Computed values

A Zn atom (neighbours O at 1.89, 1.90 and 2.04 Å; nearest metal In at 2.83 Å; 1.87 Å from the defect) at an O vacancy (charge +1; the missing O was bonded to 1 In, 1 Ga and 1 Zn; nearest metals Zn at 1.9 Å, In at 2.1 Å, Ga at 2.1 Å, Ga at 3.1 Å and Zn at 3.7 Å) in amorphous InGaZnO4 of low density (4.75 g/cm³) was studied in HSE06 on r²SCAN geometries (remark: not checked against measurements; a learned potential made the glass; the isotropic part lacks core polarization; this form is never the stable one in HSE06), where its ⁶⁷Zn Fermi contact coupling constant equals 70.7 MHz, its ⁶⁷Zn HFC tensor principal value of least magnitude equals 64.8 MHz, its principal value of A(⁶⁷Zn) with the second-largest magnitude equals 65.7 MHz and its ⁶⁷Zn hyperfine principal value (largest in magnitude) equals 81.7 MHz.

Within r²SCAN, a Zn atom (neighbours O at 1.88, 1.95, 2.00 and 2.02 Å; nearest metal Ga at 2.56 Å; 3.62 Å from the defect) at an O vacancy holding one H (charge 0; as H on metal; the missing O was bonded to 1 Ga and 2 Zn; nearest metals Zn at 1.4 Å, Zn at 2.0 Å, Ga at 2.6 Å, Ga at 3.2 Å and Zn at 3.5 Å) in amorphous Ga-Zn mixed oxide with a molar Ga-to-Zn ratio of 1:2 (remark: not checked against measurements; a learned potential made the glass; the isotropic part lacks core polarization; this form is never the stable one in HSE06) is found to have a ⁶⁷Zn Fermi contact coupling constant of -7.0 MHz, a ⁶⁷Zn HFC tensor principal value of least magnitude of -6.8 MHz, a principal value of A(⁶⁷Zn) with the second-largest magnitude of -6.9 MHz and a ⁶⁷Zn hyperfine principal value (largest in magnitude) of -7.4 MHz.

Within r²SCAN, a Zn atom (neighbours O at 1.97, 2.00, 2.03 and 2.08 Å; nearest metal Ga at 3.02 Å; 4.73 Å from the defect) at an O vacancy (charge +1; the missing O was bonded to 1 Ga and 3 Zn; nearest metals Zn at 1.7 Å, Zn at 1.9 Å, Zn at 2.2 Å, Zn at 2.9 Å and Ga at 2.9 Å) in amorphous multicomponent oxide with In, Ga and Zn cations in a mole ratio of 1:3:6 (remark: not checked against measurements; a learned potential made the glass; the isotropic part lacks core polarization; this form is never the stable one in HSE06) is found to have a ⁶⁷Zn Fermi contact coupling constant of 10.9 MHz, a ⁶⁷Zn HFC tensor principal value of least magnitude of 10.5 MHz, a principal value of A(⁶⁷Zn) with the second-largest magnitude of 10.7 MHz and a ⁶⁷Zn hyperfine principal value (largest in magnitude) of 11.5 MHz.

Within LAK on r²SCAN geometries, a Zn atom (neighbours O at 1.90, 1.92 and 1.98 Å; H at 1.72 Å; nearest metal Ga at 2.85 Å; 1.72 Å from the defect) at interstitial H (charge 0; as H on metal; nearest metals Zn at 1.6 Å, Zn at 1.7 Å, Zn at 2.6 Å, Zn at 2.7 Å and Ga at 3.3 Å) in amorphous Ga-Zn mixed oxide with a molar Ga-to-Zn ratio of 1:5 (remark: a learned potential made the glass; the structure isn't a minimum in HSE06; the isotropic part lacks core polarization; this form is never the stable one in HSE06) is found to have a ⁶⁷Zn Fermi contact coupling constant of -29.5 MHz, a ⁶⁷Zn HFC tensor principal value of least magnitude of -22.0 MHz, a principal value of A(⁶⁷Zn) with the second-largest magnitude of -26.8 MHz and a ⁶⁷Zn hyperfine principal value (largest in magnitude) of -39.6 MHz.